First-principles data

r2SCAN predicts that TiNiCu₂ intermetallic [I4/mmm, tetragonal] has an energy of formation of -0.18 eV/atom. HSE06 predicts that LiAl3SiB2O10 [P21] has a calculated least direct gap of 8.67 eV. HSEsol predicts that AgMg₂₆Se₂₆At [Cm, monoclinic] has a volume of 26.3 Å³/atom. r2SCAN predicts that Si5O4Se6 [I-4] has a shear modulus of 13 GPa and a Young's modulus of 27 GPa. r2SCAN predicts that scandium gallium telluride (Sc₂GaTe) [P6₃/mmc, hexagonal] has a density of 5.13 g/cm³, an energy above competing phases of 97 meV/atom, a cohesive energy of 4.22 eV/atom and a states at Fermi level of 0.46 per eV per atom. DD-RSH-CAM with spin-orbit coupling gives RbBa₂Sr₂Ca₂H₅S₄ [I4/mmm, tetragonal] a calculated band gap of 4.37 eV. G0W0 with spin-orbit coupling predicts that CsAg2VSe3S [Ama2] has a calculated band gap of 1.93 eV. r2SCAN gives Hf7TeO16 [C2] a shear modulus of 66 GPa and a Young's modulus of 160 GPa. r2SCAN+rVV10 gives lithium zinc selenide (Li₂ZnSe₂) [Pmm2, orthorhombic] a density of 4.02 g/cm³ and a cohesive energy of 3.22 eV/atom. r2SCAN+rVV10 gives NaGa5S8 [Cmc21] a net moment of 0.00 μB/atom. r2SCAN gives Co10Ni3Si30 [R-3m] a density of 4.62 g/cm³, an energy above competing phases of 33 meV/atom, a cohesive energy of 5.03 eV/atom and a states at Fermi level of 0.27 per eV per atom. r2SCAN gives SrBe₂SiO₅ [P31c, trigonal] a volume of 9.7 Å³/atom. r2SCAN predicts that the (100) face of hafnium iridium germanide (HfIrGe) [Pnma, orthorhombic] has a work function of 3.20 eV. r2SCAN+U predicts that double perovskite LiLa₂MoO₆ has a shear modulus of 52 GPa and a Young's modulus of 133 GPa. r2SCAN predicts that copper titanium telluride (CuTi₄Te₈) [P3m1, trigonal] (remark: the magnetic order is undecided) has a largest atomic moment of 0.31 μB, a magnetisation of 0.00 T, a size of the spin polarisation at Fermi level of 0.00 % and a lead of parallel spins over the best other order of -1 meV per magnetic atom. r2SCAN gives Sr₁₂Ge₃SiO₈ [I23, cubic] a density of 4.44 g/cm³, an energy above competing phases of 27 meV/atom and a cohesive energy of 4.71 eV/atom. HSE06 predicts that Ca₇SnGe₈F₄₈ [R3, rhombohedral] has a calculated band gap with spin-orbit coupling of 6.19 eV. r2SCAN gives La2Ga2Sb [R-3m] a bulk modulus of 62 GPa. r2SCAN gives yttrium copper aluminum oxide (Y₂₃CuAl₈O₄₈) [Pm, monoclinic] a net moment of 0.00 μB/atom. r2SCAN predicts that the (001) Y₂Zr₃C₂N₃ surface [I4/mmm, tetragonal] (slab: large) has an adsorption energy of H by r2SCAN of 0.17 eV. r2SCAN+rVV10 predicts that indium gallium telluride (InGa₃Te₄) [Pm, monoclinic] has an energy of formation of -0.41 eV/atom. r2SCAN+U gives V₂SiO₅ [P1̄, triclinic] a density of 4.17 g/cm³ and an energy above competing phases of 14 meV/atom. r2SCAN predicts that the (112) face of cesium sodium yttrium bromide (Cs₂NaYBr₆) [I4/m, tetragonal] has a surface energy of 0.19 J/m2. r2SCAN gives Dy₁₂TiSi₁₁O₄₁ [Cm, monoclinic] (remark: 4f levels left out) a calculated band gap of 4.01 eV.